DFT results

crystal	space group	case	functional	remark	result
Cu (copper)	Fm-3m, #225	(111)-oriented single crystal, current in the (111) plane at 90° to [10-1], completely diffuse boundary scattering at the surfaces	r2SCAN + a Boltzmann size-effect model	-	thin-film resistivity at 295 K (5 nm thick) 6.13 μΩ cm; thin-film resistivity at 295 K (10 nm thick) 4.06 μΩ cm; thin-film resistivity at 295 K (20 nm thick) 2.93 μΩ cm
bare Co(0001) slab	-	surface Co atom (bonded to 9 Co, and to B of the adsorbate; 0.1 Å above the adsorbate-free surface's top heavy atom; one of 2 alike) beside reacted B2H6 (split into B2H5 (on Co) and H (on Co)), adsorbate coverage of 1.19 per nm²	PBEsol ΔSCF on r2SCAN+rVV10 geometries	its lab check passed, but had no case like this; other products may be lower; about the mean of a spin-split line	core-level Co 2p3/2 binding-energy shift (relative to the substrate's own line) -0.18 eV